When a complex of a substitutional S impurity at the N site and a substitutional Mn impurity at the Ga site (S$_{N}$–Mn$_{Ga}$) in gallium nitride (GaN) (charge +1, spin 2, about Cs symmetry, nucleus: Ga with 4 N at 1.94 to 1.98 Å, 3.13 Å from the atom with the most spin, mean of 2 alike) is calculated with HSE06 (remark: the sign means little, as η is near 1), the ⁶⁹Ga nuclear quadrupole coupling eQV_zz/h is 8.13 MHz and the η$_{EFG}$ is 0.92. We ran r²SCAN on HSE06 geometries on a substitutional Rh impurity at the Ga site (Rh$_{Ga}$) in monoclinic Ga$_2$O$_3$ (charge +1, spin 1/2, on the Ga site with 6 O at a mean 2.00 Å, about Cs symmetry, nucleus: Ga with 4 O at 1.82 to 1.90 Å, 3.34 Å from the atom with the most spin) and found that its ⁶⁹Ga nuclear quadrupole coupling eQV_zz/h is 20.1 MHz and its local spin population from Voronoi analysis is 0.004 electrons.